## Sc2GeAt2 (R-3m)
r2SCAN+rVV10 shifted to the HSE06 gap results
direct optical absorption coefficient α at λ = 589 nm: 28 per μm

## Ca2PtN2 (I4/mmm)
r2SCAN shifted to the HSE06 gap results
direct optical absorption coefficient α at λ = 589 nm: 34 per μm

## CsAuPo (Pmma)
r2SCAN+rVV10 shifted to the HSE06 gap results
direct optical absorption coefficient α at λ = 589 nm: 5.2 per μm

## C22H16N2O2 (P-1)
r2SCAN+rVV10 shifted to the HSE06 gap results
direct optical absorption coefficient α at λ = 589 nm: 5.6 per μm

## K2UMoO6 (I4/mmm)
r2SCAN+U shifted to the HSE06 gap results
direct optical absorption coefficient α at λ = 589 nm: 18 per μm

## CaNi2O3(O2) (Pmmn)
r2SCAN+U shifted to the HSE06 gap results
direct optical absorption coefficient α at λ = 589 nm: 15 per μm

## Cu2Ti3Nb(PO4)6 (R3)
r2SCAN+U shifted to the HSE06 gap results
direct optical absorption coefficient α at λ = 589 nm: 9.9 per μm

## CaSnSe2 (P4/nmm)
r2SCAN+rVV10 shifted to the HSE06 gap results
direct optical absorption coefficient α at λ = 589 nm: 42 per μm
theoretical maximum power conversion efficiency of a 0.5 μm thick solar cell from direct absorption: 20.1 %

## CsLuFeS3 (Cmcm)
r2SCAN+rVV10 shifted to the HSE06 gap results
direct optical absorption coefficient α at λ = 589 nm: 13 per μm

## Na2CaIrCl8 (P2/m)
r2SCAN+rVV10 shifted to the HSE06 gap results
direct optical absorption coefficient α at λ = 589 nm: 10 per μm

## Rb3CuGe4 (Pmmn)
r2SCAN shifted to the HSE06 gap results
direct optical absorption coefficient α at λ = 589 nm: 16 per μm

## CaNb2S4 (Pbcm)
r2SCAN shifted to the HSE06 gap results
direct optical absorption coefficient α at λ = 589 nm: 15 per μm